Calculated properties

Y3Sc4AlN8 (P2, no. 3), Sc_Y^0 defect (site 3 of 3), 32 atoms per supercell, pure elements as reference by r2SCAN => formation energy -0.59 eV
LaMnAl3 (Pm-3m), neutral N interstitial, 40-atom cell by AM05 => density of states within about 0.4 eV of the Fermi level 0.363 states/eV per atom
Ta2Fe3Co, slab cut parallel to the (10-10) plane, ~12 Å thick, indexed on the ordered crystal's axes, outermost Fe replaced by Ru by LDA => work function 4.24 eV
Ru3Pd3Al2Ga4 (C2/m, no. 12) by PBEsol => formation energy -0.64 eV/atom
Y3AgIn3Ge2 (P31m), neutral Ag interstitial, 27-atom cell, from the pure elements by PBEsol => formation energy 2.72 eV
Cu2O (cuprous oxide) (Cmcm, no. 63), (1 0 0) facet, d_slab = 7.4 Å by HSE12s => computed band gap 2.58 eV; vs expt.: bulk Cu2O (cuprite, Pn-3m): band gap = 2.2 eV
TiAu2Zn2 (Cmcm) by rev-vdW-DF2 => computed band gap 0.00 eV
W3S7O2 (Cmmm, no. 65) by r2SCAN => mean distance from S to its 2 nearest neighbours 2.312 Å
(1 1 0)-oriented FeRhPdZn surface (F-43m, no. 216), d_slab = 6.3 Å by HSE06 (remark: doubtful: it includes the strain energy of another functional's geometry) => surface energy 1.63 J/m2
(11-20)-oriented BaCo2F6 surface (P-31m, no. 162), d_slab = 8.0 Å by HSE06 => mean distance to the nearest neighbour 2.055 Å, distance between the film's outermost nuclei 7.165 Å, shortest distance between two atoms 1.921 Å
ZnBi2F12, neutral F vacancy (site 3 of 6) in a sheet, 30-atom cell by PBEsol (remark: doubtful) => work function 8.27 eV
NaZr2AsTe2 (R-3m, no. 166) by PBEsol (remark: without LO-TO splitting) => highest zone-center phonon frequency 254 cm-1
(0 0 1)-oriented RbAuCdS2 surface (Pcca, no. 54), d_slab = 10.4 Å by r2SCAN => surface energy 0.58 J/m2
ordered In0.25Ga0.75 (I4/mmm, no. 139) by PET-OMat-S (machine-learned potential) => bulk modulus 44 GPa
WMo5Ir4Pt2 (Pmm2, no. 25), W_Pt^0 defect (site 1 of 2), 48-atom host supercell by HSE12s => density of states within about 0.4 eV of the Fermi level 0.549 states/eV per atom
MgCd2SeTe2 (P3m1, no. 156), V_Mg^0 defect (next to 3 Se and 1 Te), 36-atom host supercell by r2SCAN => mean outward shift of the defect site's first shell of neighbours 0.053 Å, largest shift of a host atom 0.369 Å